Calculated properties

r2SCAN+rVV10 gives polar orthorhombic (Pca21) Hf$_{0.5}$Zr$_{0.5}$O$_{2}$ with La on 6.25% of the cation sites and Ta on 6.25% of the cation sites ((001) growth plane, +2% biaxial strain, disorder represented by a single quasi-random Hf$_{14}$Zr$_{14}$La$_{2}$Ta$_{2}$O$_{64}$ supercell) an average Bader charge of La of 2.16 e, an average Bader charge of Hf of 2.73 e, an average Bader charge of Zr of 2.69 e, an average Bader charge of Ta of 3.02 e and an average Bader charge of O of -1.35 e.
r2SCAN+rVV10 predicts that HfO$_{2}$ + 9.38 at.% La + 9.38 at.% V (cation basis), orthorhombic Pbca, antipolar (σ = 0, single SQS configuration, Hf$_{26}$La$_{3}$V$_{3}$O$_{64}$) has an average Bader charge of La of 2.15 e, an average Bader charge of Hf of 2.72 e, an average Bader charge of V of 2.34 e and an average Bader charge of O of -1.32 e.